Simulation summary

thermal ALD of molybdenum films on Mo(110) from Mo(PF3)6, with HCOOH as the second reactant, doses: 10 Pa for 2 s then 100 Pa for 10 s, with 5 s purges by a mean-field microkinetic model on RPBE//rev-vdW-DF2 (worse than guessing on published processes) (remark: this model missed its lab check; saturation is unsure, as dense layers rebuild the surface; no growth of Mo; that may be false, as this functional puts deposition too far uphill) => net growth per cycle (GPC) of Mo at 200 °C 0.00 atoms/nm²